Computed values

gas-phase dissociative ionization e⁻ + AsCl2(NHMe) → AsCl(NHMe)⁺ + Cl + 2 e⁻ by B2GP-PLYP-D3(BJ)//ωB97X-D3(BJ) (remark: not checked against measurements) => thermochemical onset at 0 K 10.28 eV
gas-phase dissociative electron attachment e⁻ + MoEt → Mo + C2H5⁻ by ωB97M-V//ωB97X-D3(BJ) (remark: not checked against measurements) => thermochemical onset at 0 K 2.07 eV
the gas-phase dissociative ionization e⁻ + AlH2(OH) → AlH2 + OH⁺ + 2 e⁻ by ωB97M-V//ωB97X-D3(BJ) (remark: not checked against measurements) => thermochemical onset at 0 K 18.56 eV
gas-phase dissociative ionization e⁻ + RhCp(py) → RhCp⁺ + pyridine + 2 e⁻, py: pyridine by B2GP-PLYP-D3(BJ)//ωB97X-D3(BJ) (remark: not checked against measurements) => thermochemical onset at 0 K 8.99 eV
electron-impact ion-pair formation from gas-phase CoOCl giving CoCl⁺ and O⁻ by CCSD(T)//ωB97X-D3(BJ) (remark: not checked against measurements; some of this molecule's thresholds have a large triples correction) => thermochemical onset at 0 K 11.73 eV
gas-phase ion-pair formation e⁻ + Hf(NH2)(NMe2)2 → Hf(NMe2)2⁺ + NH2⁻ + e⁻ by PBE0-D3(BJ)//ωB97X-D3(BJ) (remark: not checked against measurements) => thermochemical onset at 0 K 9.40 eV
the gas-phase dissociative electron attachment e⁻ + TaF4(NCO) → TaF4 + NCO⁻ by r2SCAN-D4//ωB97X-D3(BJ) (remark: not checked against measurements) => thermochemical onset at 0 K 1.26 eV
reaction Ru(CO)(NH3)(g) + e⁻ → Ru(CO)⁺(g) + NH3(g) + 2e⁻ by PBE0-D3(BJ)//ωB97X-D3(BJ) (remark: not checked against measurements) => thermochemical onset at 0 K 8.81 eV
gas-phase dissociative electron attachment e⁻ + BF3(PMe3) → BF2(PMe3)⁻ (as loosely held pieces) + F by B2GP-PLYP-D3(BJ)//ωB97X-D3(BJ) (remark: not checked against measurements) => thermochemical onset at 0 K 6.59 eV
gas-phase electron–SrH2 collision process yielding the SrH⁺ fragment ion, a neutral H atom and 2 free electrons by CCSD(T)//ωB97X-D3(BJ) (remark: not checked against measurements) => thermochemical onset at 0 K 7.66 eV
gas-phase dissociative ionization e⁻ + SnMe3(NMe2) → SnMe3 + NMe2⁺ + 2 e⁻ by r2SCAN-D4//ωB97X-D3(BJ) (remark: not checked against measurements; a ground state's spin is unsure; the ion is taken intact, though it has a lower isomer) => thermochemical onset at 0 K 11.03 eV
the gas-phase dissociative electron attachment e⁻ + SOF2 → SOF + F⁻ by B2GP-PLYP-D3(BJ)//ωB97X-D3(BJ) (remark: not checked against measurements) => thermochemical onset at 0 K 0.52 eV